Simulation summary

rhombohedral Na2SrBe2F8 (R-3m), strained +1.2% in shear between [11-20] and [1-100] | HSE06 | mean distance to the nearest neighbour: 1.751 Å | shortest distance from Na to its first shell of neighbours: 2.366 Å | longest distance from Na to its first shell of neighbours: 3.039 Å
rhombohedral LuBiC3N6 (R3) | r2SCAN | mean electron mass: 1.16 m_e
Rh3GaGe2 (P6/mmm) | PBEsol | lowest optical phonon at the zone centre (negative if imaginary): -118.3 cm⁻¹
monoclinic MgAgScSe3 (Cm) | HSE06 (remark: doubtful) | hole mass (harmonic mean over directions): 1.286 m_e
tetragonal Hf2PdAs4 (P-4m2), strained +1.5% in shear between [110] and [001] | LDA | density of states within about 0.2 eV of the Fermi level: 0.351 states/eV per atom
trigonal In5SbS9 (P31m) | HSE03 | computed band gap: 1.25 eV
wurtzite cadmium telluride | optB88-vdW | elastic constant C33: 64.04 GPa | elastic constant C44: 10.19 GPa | Poisson's ratio (Hill average): 0.353 | longitudinal speed of sound in a polycrystal: 3.129 km/s | transverse speed of sound in a polycrystal: 1.493 km/s | elastic Debye temperature: 150.6 K; vs measured: CdTe (phase not stated): Debye temperature 158 K (low-temperature limit); CdTe (zincblende, F-43m): Poisson's ratio 0.41, longitudinal speed of sound 3.4 km/s (300 K), transverse speed of sound 1.7 km/s (300 K)
rhombohedral Sr2MnBr6 (R-3) | r2SCAN | largest spin moment on one atom: 4.513 μB
monoclinic Mn3CoPtNi5 (Pm) | BEEF-vdW | net moment: 1.50 μB/atom
tetragonal ordered Mg2Sc3Hf0.5Zr0.5 (I4/mmm) | HLE17 | density of states within about 0.4 eV of the Fermi level: 1.258 states/eV per atom
monoclinic molybdenum diphosphide (MoP2) (C2/m), uniaxial strain ε = +1.2% along [001] | PET-OMat-S (machine-learned potential) | volume: 14.8 Å³/atom
tetragonal Co3CuAl4 (P4/mmm), uniaxial strain ε = +1.2% along [100] | MACE-MPA-0 (machine-learned potential) | volume: 12.0 Å³/atom
orthorhombic C10H6N4O4 (Fmmm), at 1.5 gigapascals | HSE03 | computed smallest direct gap: 2.627 eV
monoclinic Cs2CaMn2Te4 (C2/m), biaxial ε_∥ = +2.4%, (010) plane | r2SCAN (remark: doubtful) | mean electron mass: 3.34 m_e
N-niobium pentoxide, biaxial ε_∥ = +3%, (100) plane | HSE06 | lattice constant a: 28.51 Å | lattice constant b: 3.898 Å | lattice constant c: 18.19 Å | density: 4.370 g/cm³ | mean distance to the nearest neighbour: 1.858 Å | shortest distance from Nb to its first shell of neighbours: 1.728 Å; vs measured: unstrained Nb2O5 (monoclinic): density 4.6 g/cm³
rhombohedral ordered Y2Hf0.5Ti1.5O7 (R-3m) | PBEsol | volume: 11.8 Å³/atom